Simulation summary

We ran DFT-r2SCAN on the CrGe (100) surface in No. 198 and found that its surface formation energy is 1.15 J m⁻².

We ran HSE06, as a correction to r2SCAN on the ilmenite-type LiNbO3 (0001) surface in No. 148 and found that its electron affinity χ calculated with HSE06 is 2.13 eV and its HSE06 E_vac − E_VBM at the most stable surface is 7.74 eV. When LiNbO3 (R3c) is measured, the electron affinity is 1.5 eV.

When TlCaBr3 in No. 62 is calculated with DFT-r2SCAN, the atomic volume is 33.6 Å³ per atom.

We ran HSE06 with spin-orbit coupling where it matters, at 300 K on double perovskite Sr2AlTaO6 in No. 225 and found that its electron density-of-states effective mass (HSE06) is 1.50 m_e.

We ran DFT-r2SCAN on the (001) surface of Mn3Al in I4/mmm and found that its Ead (intact N2, r2SCAN) is -1.54 eV.

When PbTi3O7 in P21/m is calculated with r2SCAN+rVV10, the mass density is 5.80 g/cm3, the energy above the lowest-energy combination of other phases is -4 meV/atom and the E_coh per atom is 6.47 eV per atom. Measurements on it find a density of 5790 kg/m³ (monoclinic).

When the ordered ScGa0.5Al0.5 (211) surface in No. 225 is calculated with DFT-PBEsol, the work function Φ is 3.53 eV.

When the Hf3MnFe8 (10-13) surface in No. 156 is calculated with DFT-r2SCAN, the surface formation energy is 2.41 J m⁻².

When a Mo-for-Ga substitution in GaTaO4 in No. 30 is calculated with the study of a defect (r2SCAN, against HSE06's band edges), the E_form (mid-gap Fermi level, growth conditions favoring the defect) is -0.41 eV.

We ran r2SCAN, against HSE06's band edges on interstitial K in Hf3GeO8 in No. 121 and found that its donor ionization energy ΔED from the conduction band edge is 1.90 eV, its acceptor level above the VBM is 4.48 eV and its energy separation between the deepest defect level and the nearest band edge is 1.90 eV.

When Be15Sn16BP32 in P-4 is calculated with DFT-r2SCAN, the mass density is 3.99 g/cm3, the energy above the lowest-energy combination of other phases is 32 meV/atom, the E_coh per atom is 3.75 eV per atom and the DOS at the Fermi level is 0.09 per eV per atom.

We ran r2SCAN+rVV10 on Na6GaAs3 in No. 14 and found that its G-modulus is 20 GPa and its E-modulus is 50 GPa.